Simulation summary

At the GGA-PBEsol level, Ti2N2O in Cmc21 shows a lattice constant a of 10.03 Å, a lattice constant b of 5.984 Å, a unit cell dimension c of 5.427 Å, a crystallographic density Dx of 2.849 g/cc, an average distance from each atom to its closest neighbor of 1.845 Å and an average bond length from Ti to its 4 closest atoms of 1.881 Å.